DFT results

1. isolated F adatom on W(110): r²SCAN+rVV10 d$_{TS}$(ad–W), shortest, lowest-barrier hop 2.10 angstrom, vertical distance above the clean surface's outermost atom at the saddle of the minimum-barrier hop 1.58 angstrom, Bader partial charge at the lowest-barrier hop's transition state -0.74 e, size of the adatom's Hirshfeld spin moment at the activated state of the easiest hop 0.00 μB